DFT (PBEsol) run on MoMnTa₈ (space group P1̄, no. 2), at 5 GPa finished: DOS within ~0.2 eV of E_F = 0.895 states/eV per atom
DFT (PBEsol) run on YCaC₄ (space group Cmmm, no. 65) finished: DOS within ~0.2 eV of E_F = 0.151 states/eV per atom, G_Hill = 38.87 GPa, Young's modulus (Voigt–Reuss–Hill average) = 102.5 GPa, ν (Hill average) = 0.318, polycrystalline P-wave velocity = 6.463 km/s, polycrystalline transverse sound velocity = 3.339 km/s
PBEsol+SOC run on In₂Au (space group Fm3̄m, no. 225), -0.8% uniaxial strain along [111] finished: DOS within ~0.2 eV of E_F = 0.343 states/eV per atom, average Fermi velocity = 10.94 10⁵ m/s, total energy per atom referenced to zero strain = 0.238 meV/atom, stress along the uniaxial loading direction (positive for tension) = -0.488 GPa
DFT (PBEsol) run on As2Al2N3P (space group Pmm2) finished: DOS within ~0.2 eV of E_F = 0.056 states/eV per atom